DFT results

[WC] Zr3CN2 (P63/mmc): calculated band gap = 0.00 eV
[PBEsol] Y₂MoO₆ (Ccce): formation energy = -3.02 eV/atom